Calculated properties

Compound	Space group	Case	Method	Remark	Result
zinc-blende ZnS	-	substitutional Pt on the Zn site (Pt_Zn)	DD-RSH-CAM	spin-orbit coupling matters here, and is left out; a charge may not be stable; less sure for a partly filled d or f shell	transition level ε(-1/-2) measured from the VBM 3.44 eV; transition level ε(-1/-2) measured down from the CBM 0.66 eV
Bi1 Sb1 Te3	P2/m, no. 10	substitutional Br on the Te site (Br_Te), an ordered alloy, on the 1e site with 2 Sb + 4 Bi neighbours at a mean 3.23 Å	HSE06 + a hydrogenic model with r2SCAN's band mass	an unsure finite-size correction; spin-orbit coupling matters here, and is left out; this method missed its lab check	transition level ε(+1/0) measured from the VBM 0.63 eV; transition level ε(+1/0) measured down from the CBM 0.00 eV
monoclinic ZrO2	P21/c	Zn on Zr's site, net spin 2 μB at charge +2 and 1 μB at charge +1	r²SCAN	the same atoms are lower as another defect; one charge is never the lowest (negative U); the host itself traps this carrier about as well; this method missed its lab check	transition level ε(+2/+1) measured from the VBM 0.03 eV; transition level ε(+2/+1) measured down from the CBM 4.13 eV
O6 Pb2 Ti1 Zr1	R3m, no. 160	substitutional Al on the Ti site (Al_Ti)	DD-RSH-CAM	this method missed its lab check	transition level ε(+1/-1) measured from the VBM 0.64 eV
wurtzite AlN	P63mc, no. 186	complex of substitutional Ca on the Al site and a vacant N site (Ca_Al–Va_N), net spin 1 μB at charge -1 and 0 μB at charge -2	HSE	-	transition level ε(-1/-2) measured from the VBM 5.21 eV; transition level ε(-1/-2) measured down from the CBM 0.39 eV
isolated Si adatom on an unsupported 1T-PtSe2 monolayer	-	-	r2SCAN+rVV10	the same atoms are lower as another defect; such values missed their lab check	transition level ε(+2/+1) measured from the VBM -0.61 eV; transition level ε(+2/+1) measured down from the CBM 2.18 eV; charge-state transition energy E(+2/+1) on the absolute vacuum scale -6.56 eV; transition level ε(+1/0) measured from the VBM -0.12 eV; transition level ε(+1/0) measured down from the CBM 1.69 eV; charge-state transition energy E(+1/0) on the absolute vacuum scale -6.07 eV
Al1 Ga3 P4	P-43m, no. 215	substitutional Fe on the Al site (Fe_Al), an ordered alloy	r2SCAN with HSE06 band edges	less sure for a partly filled d or f shell; this method missed its lab check	transition level ε(0/-1) measured from the VBM 1.08 eV; transition level ε(0/-1) measured down from the CBM 1.21 eV
Pt adatom on a freestanding GaS monolayer	-	-	rev-vdW-DF2	an unsure charge correction; such values missed their lab check	transition level ε(-1/-2) measured from the VBM 2.82 eV; transition level ε(-1/-2) measured down from the CBM -0.39 eV; charge-state transition energy E(-1/-2) on the absolute vacuum scale -3.63 eV
4H-SiC	P63mc	Cl on C's site next to Mg on Si's site, in its lowest form at each charge	HSE	not checked against measurements	transition level ε(0/-1) measured from the VBM 2.79 eV; pressure coefficient of ε(0/-1) − E_V 7 meV/GPa; linear pressure coefficient of E_CBM − ε(0/-1) -4 meV/GPa
β-Si3N4	P63/m, no. 176	complex of substitutional Mg on the Si site and Si on the N site (Mg_Si–Si_N), on the N site with 3 Si neighbours at a mean 1.73 Å, net spin 1 μB at charge 0 and 0 μB at charge -1, in a metastable form at charge -1	r²SCAN	this method missed its lab check	transition level ε(0/-1) measured from the VBM 3.37 eV; transition level ε(0/-1) measured down from the CBM 1.62 eV
Al3 In1 P4	P-43m, no. 215	substitutional K on the In site (K_In), an ordered alloy	r2SCAN with HSE06 band edges + a polaron self-interaction correction	a charge may not be stable; the host's gap may be too narrow	transition level ε(-1/-2) measured from the VBM 1.52 eV; transition level ε(-1/-2) measured down from the CBM 0.88 eV
Re adatom defect in free-standing monolayer MoS2 (2H phase)	-	-	dielectric-dependent range-separated hybrid r2SCAN	the same atoms are lower as another defect; such values missed their lab check	transition level ε(+2/+1) measured from the VBM -0.23 eV; transition level ε(+2/+1) measured down from the CBM 2.98 eV; charge-state transition energy E(+2/+1) on the absolute vacuum scale -6.89 eV; transition level ε(+1/0) measured from the VBM 1.02 eV; transition level ε(+1/0) measured down from the CBM 1.73 eV; charge-state transition energy E(+1/0) on the absolute vacuum scale -5.64 eV
sinoite (Si2N2O)	-	O on the N site (O_N), net spin 0 μB at charge -1 and 1 μB at charge -2, in a metastable form at charge -2	r²SCAN	one charge is never the lowest (negative U); one charge would lose its carrier to a band; this method missed its lab check	transition level ε(-1/-2) measured from the VBM 5.93 eV; transition level ε(-1/-2) measured down from the CBM -0.30 eV
monoclinic HfO2	P21/c, no. 14	complex of substitutional Sr on the Hf site and a vacant O site (Sr_Hf–Va_O), in its lowest form at each charge	HSE	not checked against measurements	transition level ε(-1/-2) measured from the VBM 4.94 eV; pressure coefficient of ε(-1/-2) − E_V 12 meV/GPa; linear pressure coefficient of E_CBM − ε(-1/-2) -12 meV/GPa
interstitial Cd in p-OSG (SiCOH), CH3/Si = 2/3	-	mean over cells' lowest sites	r2SCAN+rVV10 on r2SCAN geometries	not checked against measurements; the glass is a bond-switching model	transition level ε(+2/+1) measured from the VBM 1.56 eV; transition level ε(+1/0) measured from the VBM 2.04 eV
rutile GeO2	P42/mnm	Al on Ge's site, net spin 1 μB at charge 0 and 0 μB at charge -1	DD-r2SCAN	-	transition level ε(0/-1) measured from the VBM 0.92 eV; transition level ε(0/-1) measured down from the CBM 4.08 eV
rutile SnO2	P42/mnm	Gd on Sn's site	DD-RSH-CAM	the carriers may be the host's own; a charge may not be stable; the host's gap may be too wide; this method missed its lab check; 4f levels left out	transition level ε(+1/0) measured from the VBM 1.50 eV; transition level ε(+1/0) measured down from the CBM 2.64 eV
Hf1 O4 Zr1	Pc, no. 7	complex of substitutional La on the Hf site and substitutional Mg on the Hf site (La_Hf–Mg_Hf), an ordered alloy, in its lowest form at each charge	HSE	the pair may not be bound; its two charges lie on unlike sites or axes; not checked against measurements	transition level ε(-1/-3) measured from the VBM 1.74 eV; pressure coefficient of ε(-1/-3) − E_V 11 meV/GPa; linear pressure coefficient of E_CBM − ε(-1/-3) -1 meV/GPa
Si2CN4	Aea2	Sn on Si's site	DD-RSH-CAM	-	transition level ε(0/-2) measured from the VBM 4.83 eV; transition level ε(0/-2) measured down from the CBM 2.63 eV
cubic GaAs	-	interstitial Ta (Ta_i), net spin 3 μB at charge +2 and 2 μB at charge +1	HISS	this method missed its lab check	transition level ε(+2/+1) measured from the VBM 1.10 eV; transition level ε(+2/+1) measured down from the CBM 0.62 eV
Ge4 S1 Se3	P-1, no. 2	substitutional W on the Ge site (W_Ge), an ordered alloy, on the 2i site with 1 S + 2 Se neighbours at a mean 2.53 Å	DD-RSH-CAM	spin-orbit coupling matters here, and is left out; less sure for a partly filled d or f shell; a charge may not be stable	transition level ε(-1/-2) measured from the VBM 1.27 eV; transition level ε(-1/-2) measured down from the CBM 0.14 eV
Al3 As4 In1	P-43m, no. 215	substitutional Ba on the In site (Ba_In), an ordered alloy	DD-RSH-CAM	a charge may not be stable; this method missed its lab check	transition level ε(+2/+1) measured from the VBM 0.13 eV; transition level ε(+2/+1) measured down from the CBM 2.13 eV
Mg1 O2 Zn1	Pmc21, no. 26	substitutional Cd on the Zn site (Cd_Zn), an ordered alloy	DD-RSH-CAM	not converged with the cell's size; the host's gap may be too wide	transition level ε(+1/0) measured from the VBM 1.14 eV; transition level ε(+1/0) measured down from the CBM 4.59 eV
Ti interstitial in a-HfSiO4	-	mean over cells' lowest sites	DD-PBE0 on r2SCAN geometries	not checked against measurements; a learned potential made the glass	transition level ε(+4/+3) measured from the VBM 2.99 eV
GaAl3P4	P-43m	Cu on Ga's site, an ordered alloy	HSE	less sure for a partly filled d or f shell; a charge may not be stable; this method missed its lab check	transition level ε(+1/0) measured from the VBM 0.02 eV; transition level ε(+1/0) measured down from the CBM 2.29 eV
substitutional defect N_S in an unsupported 1T-SnS2 sheet one monolayer thick	-	-	dielectric-dependent range-separated hybrid r2SCAN	such values missed their lab check	transition level ε(+2/0) measured from the VBM 0.75 eV; transition level ε(+2/0) measured down from the CBM 2.83 eV; charge-state transition energy E(+2/0) on the absolute vacuum scale -7.27 eV
Ga7AlAs8	F-43m	Pb on Ga's site, an ordered alloy, on the 4a site with 4 As neighbours at a mean 2.46 Å	r2SCAN with HSE06 band edges	spin-orbit coupling matters here, and is left out; this method missed its lab check	transition level ε(+1/0) measured from the VBM 1.27 eV; transition level ε(+1/0) measured down from the CBM 0.21 eV
alpha-quartz SiO2	P3221, no. 154	complex of substitutional Ge on the Si site and interstitial Cu (Ge_Si–Cu_i), in its lowest form at each charge	r²SCAN	not checked against measurements	transition level ε(+2/+1) measured from the VBM 0.71 eV; pressure coefficient of ε(+2/+1) − E_V 46 meV/GPa; linear pressure coefficient of E_CBM − ε(+2/+1) 47 meV/GPa
N on O's site in amorphous Ga-Zn oxide (Ga:Zn = 1:1)	-	at an O site originally bonded to Ga at 1.85 Å, Ga at 1.86 Å, Ga at 1.87 Å	r²SCAN	a learned potential made the glass; not checked against measurements, and a related check on crystals missed; one site in one model	transition level ε(+1/-1) measured from the VBM 0.78 eV
Al1 Ga1 Sb2	P-4m2, no. 115	substitutional Ge on the Sb site (Ge_Sb), an ordered alloy	r2SCAN+rVV10 with HSE06 band edges + a hydrogenic model with r2SCAN's band mass	spin-orbit coupling matters here, and is left out; this method missed its lab check	transition level ε(0/-1) measured from the VBM 0.02 eV; transition level ε(0/-1) measured down from the CBM 1.07 eV
wurtzite GaN	P63mc, no. 186	complex of substitutional Mn on the Ga site and a vacant N site (Mn_Ga–Va_N), net spin 5 μB at charge 0 and 4 μB at charge -1	HISS	this method missed its lab check	transition level ε(0/-1) measured from the VBM 3.63 eV; transition level ε(0/-1) measured down from the CBM 0.43 eV
rhombohedral LaAlO3	R-3c, no. 167	interstitial Cu (Cu_i)	r2SCAN with HSE06 band edges	a lower state may be missing; less sure for a partly filled d or f shell; r2SCAN misplaces the host's 4f levels; may be too deep; the host's gap may be too narrow; only probably shallow	transition level ε(+1/0) measured from the VBM 5.16 eV; transition level ε(+1/0) measured down from the CBM 0.16 eV